{"formula": "CrNi4", "sg": "I4/m", "xc": "MACE-MPA-0 (machine-learned potential)", "maximum phonon frequency at Γ (simulation cell) [cm⁻¹]": 256.1}
{"formula": "Y4MnFeZn2C2", "sg": "I4/mmm", "xc": "HSEsol", "remark": "doubtful", "maximum phonon frequency at Γ (simulation cell) [cm⁻¹]": 683.3}
{"formula": "ordered ZnAl1.5Ga0.5O4", "sg": "R-3m", "xc": "r2SCAN+D4", "maximum phonon frequency at Γ (simulation cell) [cm⁻¹]": 767.6, "ΔE_mix vs. Fd-3m ZnGa2O4 and Fd-3m ZnAl2O4 [meV per atom]": 5.656}
{"formula": "Pd6In3Hf2Ga", "sg": "Cmmm", "xc": "SevenNet-0 (machine-learned potential)", "maximum phonon frequency at Γ (simulation cell) [cm⁻¹]": 167.4, "ΔE_mix vs. P4/mmm Pd2InHf and P4/mmm Pd2InGa [meV per atom]": -6.407}
{"formula": "La2Pd2ZnHgGa4", "sg": "C222", "xc": "PET-OMat-S (machine-learned potential)", "maximum phonon frequency at Γ (simulation cell) [cm⁻¹]": 222.8}
{"formula": "nickel carbodiimide (NiCN2)", "sg": "R-3m", "case": "-3% (0001) biaxial strain", "xc": "DFT-r2SCAN", "maximum phonon frequency at Γ (simulation cell) [cm⁻¹]": 2159, "largest local spin magnetic moment μ_spin [μB]": 1.488, "strain-induced change in total energy [meV per atom]": 11.94, "mean biaxial stress (tension positive) [GPa]": -6.780}
{"formula": "InGa3P4", "sg": "Amm2", "xc": "DFT-PBEsol", "maximum phonon frequency at Γ (simulation cell) [cm⁻¹]": 385.7, "ΔE_mix vs. P42/mnm GaP and P42/mnm InP [meV per atom]": 21.11}
{"formula": "ordered Cd0.75Hg0.25Te", "sg": "P-43m", "xc": "DFT-r2SCAN", "maximum phonon frequency at Γ (simulation cell) [cm⁻¹]": 143.4, "ΔE_mix vs. F-43m CdTe and F-43m HgTe [meV per atom]": 3.441}
{"formula": "MgZn3Hg2O6", "sg": "Pm", "xc": "DFT-HSE06", "maximum phonon frequency at Γ (simulation cell) [cm⁻¹]": 700.6, "ΔE_mix vs. R-3m Zn2HgO3 and R-3m Mg2HgO3 [meV per atom]": -1.052}
{"formula": "Pt5Ag4", "sg": "I4/mmm", "xc": "EAM (force field)", "maximum phonon frequency at Γ (simulation cell) [cm⁻¹]": 193.2}
{"formula": "Sn2PbSTe2", "sg": "Cm", "xc": "PET-OMat-S (machine-learned potential)", "remark": "doubtful: this method may have relaxed the cell to another structure than the given one", "maximum phonon frequency at Γ (simulation cell) [cm⁻¹]": 178.5}
{"formula": "ordered Sn0.25Ge0.75O2", "sg": "R-3", "xc": "DFT-HSE06", "maximum phonon frequency at Γ (simulation cell) [cm⁻¹]": 761.9}
{"formula": "Zr2SnSe5Te", "sg": "Cm", "xc": "r2SCAN+D3(BJ)", "maximum phonon frequency at Γ (simulation cell) [cm⁻¹]": 249.3}
{"formula": "CdMg2Te3", "sg": "Cc", "xc": "DFT-r2SCAN", "maximum phonon frequency at Γ (simulation cell) [cm⁻¹]": 263.7}
{"formula": "lithium hafnate (Li2HfO3)", "sg": "C2/m", "xc": "DFT-r2SCAN", "maximum phonon frequency at Γ (simulation cell) [cm⁻¹]": 663.6}
{"formula": "ordered WOI2.5Br1.5", "sg": "P1", "xc": "r2SCAN+rVV10", "maximum phonon frequency at Γ (simulation cell) [cm⁻¹]": 837.2, "ΔE_mix vs. I4 WOBr4 and I4 WOI4 [meV per atom]": 4.606}
{"formula": "SrLaPt4", "sg": "C2/m", "xc": "SevenNet-0 (machine-learned potential)", "remark": "doubtful: it relaxed to a cell whose proportions differ from the given one's by over 8%", "maximum phonon frequency at Γ (simulation cell) [cm⁻¹]": 148.8}
{"formula": "ordered Ba0.75Ca0.25HN", "sg": "I4mm", "xc": "DFT-r2SCAN", "maximum phonon frequency at Γ (simulation cell) [cm⁻¹]": 3345}
{"formula": "BaCaSb", "sg": "I4/mmm", "xc": "PET-OMat-S (machine-learned potential)", "maximum phonon frequency at Γ (simulation cell) [cm⁻¹]": 203.6}
{"formula": "ordered CuGa2AsSe1.5S0.5", "sg": "C2", "xc": "DFT-r2SCAN", "maximum phonon frequency at Γ (simulation cell) [cm⁻¹]": 317.7, "ΔE_mix vs. I-4m2 CuGa2AsSe2 and I-4m2 CuGa2AsS2 [meV per atom]": 0.371}
{"formula": "CsZnSbBr5Cl", "sg": "P1", "xc": "DFT-r2SCAN", "maximum phonon frequency at Γ (simulation cell) [cm⁻¹]": 218.9, "ΔE_mix vs. P312 CsZnSbCl6 and P312 CsZnSbBr6 [meV per atom]": -0.705}
{"formula": "NaAgHgSiSeTe3", "sg": "P1", "xc": "SG4", "maximum phonon frequency at Γ (simulation cell) [cm⁻¹]": 406.3}
{"formula": "ordered Ba0.5Sr0.5ClBr", "sg": "P4mm", "xc": "DFT-r2SCAN", "maximum phonon frequency at Γ (simulation cell) [cm⁻¹]": 180.6, "ΔE_mix vs. P4/nmm SrClBr and P4/nmm BaClBr [meV per atom]": 7.342}
{"formula": "ordered AgAl0.5In0.5Se0.5S1.5", "sg": "P1", "xc": "DFT-HSE06", "maximum phonon frequency at Γ (simulation cell) [cm⁻¹]": 426.2, "ΔE_mix vs. C2 Ag2In2SeS3 and C2 Ag2Al2SeS3 [meV per atom]": 0.679}